Calculated properties

| Compound | System | Method | Remark | Result |
|---|---|---|---|---|
| CH₃C(O)NCH* → CH₃C(O)NC* + H* on Ru(101̄5) | - | harmonic transition-state theory on rev-vdW-DF2 | this method missed its lab check on barriers | log10(k_1/s⁻¹), forward step, T = 200 °C 10.1; log10(k_1/s⁻¹), forward step, T = 300 °C 10.7; log10(k_1/s⁻¹), forward step, T = 400 °C 11.1; log10(k_rev/s⁻¹) at 300 °C, per site at unit coverages 5.5 |
| the reaction CH3CH2OH* + F* → CH3CH2O* + HF* on Ir(111) | - | harmonic transition-state theory on RPBE//rev-vdW-DF2 | a lower minimum lies just before the saddle | log10 of the forward rate constant in site⁻¹ s⁻¹ at 200 °C and unit coverages 13.0; log10 of the forward rate constant in site⁻¹ s⁻¹ at 300 °C and unit coverages 13.1; log10 of the forward rate constant in site⁻¹ s⁻¹ at 400 °C and unit coverages 13.1 |
| MoO₂Cl₂* → MoOCl₂* + O* on Mo(321) | - | harmonic transition-state theory on r²SCAN+rVV10//rev-vdW-DF2 | the same calculation in rev-vdW-DF2 missed its lab check on barriers; it probably has a faster way to split | log10(k_1/s⁻¹), forward step, T = 200 °C 10.6; log10(k_1/s⁻¹), forward step, T = 300 °C 11.1; log10(k_1/s⁻¹), forward step, T = 400 °C 11.4; log10(k_rev/s⁻¹) at 300 °C, per site at unit coverages 7.1; log10 of the reactive sticking coefficient at 300 °C 0.0 |
| reaction Pt(PF₃)₄* → Pt(PF₃)₃* + PF₃* on Si-terminated PtSi(011) (axes b < a < c) | - | harmonic transition-state theory on r²SCAN+rVV10//rev-vdW-DF2 | the same calculation in rev-vdW-DF2 missed its lab check on barriers; DFT didn't follow the whole path | log10(k_1/s⁻¹), forward step, T = 200 °C 8.8; log10(k_1/s⁻¹), forward step, T = 300 °C 9.4; log10(k_1/s⁻¹), forward step, T = 400 °C 9.9; log10(k_rev/s⁻¹) at 300 °C, per site at unit coverages 0.8; log10 of the reactive sticking coefficient at 300 °C -2.5 |
| reaction CpH* → (Cp)* + H* on Rh(111) precovered with 7.9 CO per nm² | surface cell area 1.01 nm² | harmonic transition-state theory on optB88-vdW//rev-vdW-DF2 | the same calculation in rev-vdW-DF2 missed its lab check on clean surfaces' barriers | log10(k_1/s⁻¹), forward step, T = 200 °C 10.7; log10(k_1/s⁻¹), forward step, T = 300 °C 11.1; log10(k_1/s⁻¹), forward step, T = 400 °C 11.4; log10(k_rev/s⁻¹) at 300 °C, per site at unit coverages 6.4 |
| reaction cyclo[CH2CH2CHCHCH]* → CpH* + H* on Al-terminated γ-TiAl(110) | - | harmonic transition-state theory on rev-vdW-DF2 | this method missed its lab check on barriers | log10(k_1/s⁻¹), forward step, T = 200 °C 5.0; log10(k_1/s⁻¹), forward step, T = 300 °C 6.4; log10(k_1/s⁻¹), forward step, T = 400 °C 7.4; log10(k_rev/s⁻¹) at 300 °C, per site at unit coverages 5.3 |
| reaction H2* → 2 H* on Si-terminated tetragonal MoSi2(112) precovered with 16.9 F per nm² | surface cell area 1.24 nm² | harmonic transition-state theory on r²SCAN+rVV10//rev-vdW-DF2 | the same calculation in rev-vdW-DF2 missed its lab check on clean surfaces' barriers; the surface itself rearranges; the barrier may be too high, as the path starts above the reactants' lowest state; the layer rearranges into a higher form than its reference, and a lower one may exist; may include a further rebuilding of the surface; the saddle is mainly another motion than the bond's breaking | log10(k_1/s⁻¹), forward step, T = 200 °C -2.5; log10(k_1/s⁻¹), forward step, T = 300 °C -0.2; log10(k_1/s⁻¹), forward step, T = 400 °C 1.4; log10(k_rev/s⁻¹) at 300 °C, per site at unit coverages 1.6 |